DFT-r2SCAN run on Y₆GeTe₃Se₂ (space group #12), (010) surface, 6.2 Å film finished: γ_surf = 0.8 J/m²
HSE12 run on RhGa₄ (space group #114), (001) surface, 6.5 Å film (remark: doubtful: it includes the strain energy of another functional's geometry) finished: γ_surf = 1.2 J/m²
DFT-HSE06 run on Cr₃B₂ (space group #127), (101) surface, 8.9 Å film (remark: doubtful: it includes the strain energy of another functional's geometry) finished: γ_surf = 4.0 J/m²
DFT-HSE06 run on AgIn₅Sb (space group #107), (100) surface, 6.6 Å film (remark: doubtful: it includes the strain energy of another functional's geometry) finished: γ_surf = 0.3 J/m²
HISS+SOC run on TaNb₂Mo₃ (space group #65), (010) surface, 6.9 Å film (remark: doubtful: it includes the strain energy of another functional's geometry) finished: γ_surf = 3.0 J/m²
DFT-HSE06 run on BaZnBiSb (space group #139), (100) surface, 6.8 Å film (remark: doubtful: it includes the strain energy of another functional's geometry) finished: γ_surf = 0.6 J/m²
DFT-HSE06 run on YSc₂Pd₃ (space group #123), (110) surface, 9.4 Å film (remark: doubtful: it includes the strain energy of another functional's geometry) finished: γ_surf = 1.1 J/m²
DFT-HSE06 run on MgCuP (space group #129), (001) surface, 18.3 Å film finished: γ_surf = 0.8 J/m²
AM05 run on LaPdCuSn₂ (space group #11), (010) surface, 6.7 Å film (remark: doubtful: it includes the strain energy of another functional's geometry) finished: γ_surf = 1.2 J/m²
PET-MAD-S 1.6 (machine-learned potential) run on roterbärite (CuPdBiSe₃), (010) surface, 7.9 Å film finished: γ_surf = 0.5 J/m²
DFT-r2SCAN run on MoGeSi (space group #123), (110) surface, 6.9 Å film finished: γ_surf = 2.0 J/m²
DFT-PBEsol run on La₂Cu₃Si (space group #194), (101̄0) surface, 4.8 Å film finished: γ_surf = 1.1 J/m²
rev-vdW-DF2 run on TiNb₃C₃ (space group #160), (112̄0) surface, 7.7 Å film (remark: doubtful: it includes the strain energy of another functional's geometry) finished: γ_surf = 3.4 J/m²
r2SCAN+D3(BJ)-ATM run on MgY2 (space group Cmcm), (001) surface, 13.5 Å film finished: γ_surf = 1.1 J/m²
DFT-PBEsol run on Ga₅P₄Sb (space group #8), (010) surface, 5.9 Å film finished: γ_surf = 0.8 J/m²
PET-MAD-S 1.6 (machine-learned potential) run on Ti₃VC₂P₂ (space group #156), (112̄0) surface, 7.8 Å film finished: γ_surf = 2.6 J/m²
r2SCAN+SOC run on Rh3Zn2Sb (space group P-3m1), (11-20) surface, 4.3 Å film (remark: doubtful: it includes the strain energy of another functional's geometry) finished: γ_surf = 1.4 J/m²
PET-OMAD-S (machine-learned potential) run on La₃Rh₂In₃ (space group #12), (010) surface, 7.2 Å film finished: γ_surf = 1.0 J/m²
HISS run on HgGeSe (space group #31), (100) surface, 9.7 Å film (remark: doubtful: it includes the strain energy of another functional's geometry) finished: γ_surf = 0.2 J/m²
DFT-r2SCAN run on YFe₂Ge₂ (space group #139), (100) surface, 5.9 Å film (remark: doubtful: it includes the strain energy of another functional's geometry) finished: γ_surf = 1.5 J/m²
DFT-PBEsol run on Ca6PdAu5 (space group Cmmm), (010) surface, 7.5 Å film finished: γ_surf = 0.7 J/m²
r2SCAN+D3(BJ)-ATM run on Y₃Sc₂InN₆ (space group #65), (010) surface, 7.1 Å film finished: γ_surf = 1.3 J/m²
r2SCAN+rVV10 run on Cd₂Zn₃S₄Se (space group #44), (100) surface, 3.9 Å film (remark: doubtful: it includes the strain energy of another functional's geometry) finished: γ_surf = 0.5 J/m²
DFT-PBEsol run on Fe₅Sb₄ (space group #87), (110) surface, 13.1 Å film finished: γ_surf = 0.6 J/m²
EAM (force field) run on MgZr3 (space group R-3m), (11-20) surface, 12.7 Å film finished: γ_surf = 1.4 J/m²
EAM (force field) run on Ag3Cu4 (space group I4/mmm), (100) surface, 7.1 Å film finished: γ_surf = 1.2 J/m²
r2SCAN+SOC run on rhombohedral NdOF (space group R-3m), (0001) surface, 6.5 Å film (remark: doubtful: it includes the strain energy of another functional's geometry) finished: γ_surf = 0.9 J/m²
DFT-r2SCAN run on Zn₂InAl₂ (space group #139), (100) surface, 7.9 Å film finished: γ_surf = 0.9 J/m²
DFT (LDA) run on Ti₂Fe (space group #139), (110) surface, 12.5 Å film (remark: doubtful: it includes the strain energy of another functional's geometry) finished: γ_surf = 2.2 J/m²
MACE-MPA-0 (machine-learned potential) run on Ti₂ZnSn (space group #139), (100) surface, 6.0 Å film finished: γ_surf = 1.4 J/m²
DFT-HSE06 run on GaAl₂P₂Sb (space group #119), (100) surface, 10.0 Å film (remark: doubtful: it includes the strain energy of another functional's geometry) finished: γ_surf = 0.7 J/m²
DFT-r2SCAN run on Zn3SSeTe (space group Imm2), (100) surface, 8.1 Å film finished: γ_surf = 0.4 J/m²